According to r2SCAN meta-GGA, titanium dioxide (I4$_1$/amd) (anatase structure, in tension along [001], other stresses relaxed) (remark: past the first instability in r2SCAN) has a minimum Ti–O distance at maximum stress among atoms that are neighbors in the unstrained crystal of 1.89 Å and a maximum Ti–O bond length at peak stress (bonds as defined in the unstrained crystal) of 2.28 Å.